Within DD-PBE0 on HSE06 geometries, a substitutional iron impurity at the gallium site adjacent to a substitutional magnesium impurity at the gallium site in β-gallia (space group C2/m) (charge +1, spin 3/2, on the Ga site with 6 O at a mean 2.00 Å and the Ga site with 6 O at a mean 2.00 Å, about C1 symmetry, nucleus: O with 1 Fe at 1.75 Å, 1 Ga at 1.92 Å and 1 Mg at 2.17 Å, 1.75 Å from the atom with the most spin) (remark: the ground state is unsure) is found to have an isotropic hyperfine parameter a for ¹⁷O of -11.1 MHz, a ¹⁷O anisotropic HFCC A_aniso (A∥ = A_iso + 2A_aniso) of 10.5 MHz, an e²qQ/h for ¹⁷O of -7.27 MHz and a Voronoi atomic spin population ρ of 0.144 electrons.
Within hybrid DFT (HSE06), Tc on Hf's site in monoclinic HfO2 (space group P21/c) (charge +2, spin 1/2, about C1 symmetry, nucleus: O with 1 Tc at 1.82 Å and 2 Hf at 2.24 to 2.25 Å, 1.82 Å from the atom with the most spin) is found to have an isotropic hyperfine parameter a for ¹⁷O of 1.80 MHz, a ¹⁷O anisotropic HFCC A_aniso (A∥ = A_iso + 2A_aniso) of -12.1 MHz, an e²qQ/h for ¹⁷O of 5.15 MHz, an asymmetry parameter η of 0.48, a Voronoi atomic spin population ρ of 0.022 electrons and an integrated p spin density inside the atomic PAW sphere of 0.003 electrons.